KNbO3 (P4mm)
functional: GGA-PBE
remark: doubtful
harmonic average of the effective mass of holes over crystal directions: 1.561 m_0

HfZrCl8 (P-1), 2 + 2 superlattice
functional: PBE+D3(BJ)
remark: doubtful
harmonic average of the effective mass of holes over crystal directions: 1.950 m_0

PbMgSe₂ (P6₃mc)
functional: RPBE
harmonic average of the effective mass of holes over crystal directions: 0.569 m_0

Ga₃P₂As (Cm)
functional: GGA-PBEsol
harmonic average of the effective mass of holes over crystal directions: 0.195 m_0

Na2Sb2S3Te (Cm)
functional: GGA-PBE
remark: doubtful
harmonic average of the effective mass of holes over crystal directions: 0.667 m_0

CsLaZr₂O₆ (Amm2)
functional: r2SCAN meta-GGA
harmonic average of the effective mass of holes over crystal directions: 1.408 m_0

smithsonite (zinc carbonate)
functional: GGA-PBE
harmonic average of the effective mass of holes over crystal directions: 1.691 m_0

ZrSnS₃Te (P2₁), 4 + 4 superlattice
functional: r2SCAN meta-GGA
remark: doubtful
harmonic average of the effective mass of holes over crystal directions: 4.099 m_0

LiBiTe2 (I41/amd)
functional: GGA-PBEsol
remark: doubtful: the gap is so narrow that the bands may be inverted
harmonic average of the effective mass of holes over crystal directions: 0.410 m_0

Li₂AgAuPd₂O₄ (Pmm2), 1 + 1 superlattice
functional: DFT-LDA
harmonic average of the effective mass of holes over crystal directions: 0.435 m_0

Cs₂Ca₂Br₃Cl₃ (P-3m1), 2 + 2 superlattice
functional: BLYP
harmonic average of the effective mass of holes over crystal directions: 1.372 m_0

WMoS₂Se₂ (P3m1)
functional: PBE+D3(BJ)
harmonic average of the effective mass of holes over crystal directions: 0.758 m_0

LaLuTa₂O₈ (P-1), 2 + 2 superlattice
functional: GGA-PBE
remark: doubtful
harmonic average of the effective mass of holes over crystal directions: 2.268 m_0

AlGaAsP (Pmm2), 4 + 4 superlattice
functional: GGA-PBE
harmonic average of the effective mass of holes over crystal directions: 0.242 m_0

RbAgY2F8 (P21/m), 2 + 2 superlattice
functional: DFT-LDA
remark: doubtful
harmonic average of the effective mass of holes over crystal directions: 7.135 m_0

SnPtSe₂S₂ (Cm), 1 + 1 superlattice
functional: rev-vdW-DF2
remark: doubtful
harmonic average of the effective mass of holes over crystal directions: 0.424 m_0

CsRbCu₂S₄ (Amm2), 3 + 3 superlattice
functional: GGA-PBEsol
harmonic average of the effective mass of holes over crystal directions: 2.236 m_0

PdBrCl (Cc), 1 + 1 superlattice
functional: GLLB-SC
harmonic average of the effective mass of holes over crystal directions: 1.912 m_0

NaAgIn₂Se₄ (I-4), 1 + 1 superlattice
functional: GGA-PBEsol
harmonic average of the effective mass of holes over crystal directions: 0.255 m_0

cubic strontium zirconium oxide
functional: GGA-PBE
remark: doubtful
harmonic average of the effective mass of holes over crystal directions: 1.290 m_0

Ba2TeSe (P4/nmm), 4 + 4 superlattice
functional: DFT-LDA
harmonic average of the effective mass of holes over crystal directions: 0.394 m_0

AlGaP2 (P-4m2), 2 + 2 superlattice
functional: PBE+D3
harmonic average of the effective mass of holes over crystal directions: 0.274 m_0

Al₂AsSb (R3m)
functional: DFT-LDA
harmonic average of the effective mass of holes over crystal directions: 0.193 m_0

Mg₂RbAgF₆ (P4/mmm), 2 + 2 superlattice
functional: WC
remark: doubtful
harmonic average of the effective mass of holes over crystal directions: 3.252 m_0

InGaPAs (Pmm2), 3 + 3 superlattice
functional: r2SCAN meta-GGA
harmonic average of the effective mass of holes over crystal directions: 0.145 m_0
arithmetic mean of the Voigt and Reuss shear moduli: 39.53 GPa
Hill-averaged Young's modulus: 99.84 GPa
Poisson's ratio from the Hill-averaged bulk and shear moduli: 0.263
Vickers hardness predicted by an empirical model: 5.969 GPa
v_L (polycrystal): 4.964 km/s

ZrBr₂Cl₂ (P-1), 1 + 1 superlattice
functional: DFT-LDA
remark: doubtful
harmonic average of the effective mass of holes over crystal directions: 1.180 m_0

MoWO₆ (Fm-3m), 1 + 1 superlattice
functional: LAK
remark: doubtful
harmonic average of the effective mass of holes over crystal directions: 1.689 m_0

Pb₂BiTaO₆ (Amm2)
functional: GGA-PBEsol
harmonic average of the effective mass of holes over crystal directions: 0.597 m_0

Zn₂TeS (P-4m2)
functional: GGA-PBE
harmonic average of the effective mass of holes over crystal directions: 0.230 m_0

CsSnICl₂ (P4/mmm)
functional: RPBE
harmonic average of the effective mass of holes over crystal directions: 0.075 m_0

AsSI (Pnma)
functional: DFT-LDA
harmonic average of the effective mass of holes over crystal directions: 0.525 m_0

BST50 (P4/mmm), 1 + 1 superlattice
functional: DFT-LDA
remark: doubtful
harmonic average of the effective mass of holes over crystal directions: 1.149 m_0